Computed values

HSE06 on r²SCAN geometries gives an In atom (bonded to 4 O and 1 H; to 5 O without the defect; 2.18 Å from the defect) at an O vacancy holding one H (charge +1; as H on metal; the missing O was bonded to 1 In and 2 Ga; nearest metals Ga at 1.8 Å, Ga at 1.8 Å, In at 2.2 Å, Zn at 3.4 Å and In at 3.4 Å) in low-density amorphous structure of InGaZnO4 at 5.53 grams per cubic centimetre (remark: such values missed their lab check, which had only other elements; a learned potential made the glass) a ¹¹⁵In quadrupolar coupling constant C_Q of 408 MHz.